Task: estimate the r²SCAN result for trigonal NaAlS2 (P-3m1, trigonal) (remark: doubtful).
Answer: hole conductivity effective mass (directional harmonic mean) 0.819 m₀